DFT results

* NbO<sub>2</sub> in #141, (001) plane strained biaxially by -1.5%: r2SCAN meta-GGA computed band gap 0.00 eV [measured: unstrained NbO2 (I41/a): band gap = 0.88 eV]
* Ba3IrO6 in C2/m, +1.2% biaxial strain in the (010) plane: r2SCAN meta-GGA mean in-plane stress, positive in tension 1.737 GPa
* Ti<sub>2</sub>Te<sub>3</sub> in #148, under biaxial strain of +3% in the (10-10) plane, other dimensions fixed: r2SCAN meta-GGA mean distance to the nearest neighbour 2.788 Å, shortest distance from Ti to its first shell of neighbours 2.777 Å, longest distance from Ti to its first shell of neighbours 3.127 Å
* Ba<sub>2</sub>Au<sub>2</sub>Te<sub>2</sub>Se in #12, keeping the Ba<sub>2</sub>Ag<sub>2</sub>Te<sub>2</sub>Se lattice: HSE06 hybrid DFT mean distance to the nearest neighbour 2.850 Å, mean distance from the Au site to its 4 nearest neighbours 2.924 Å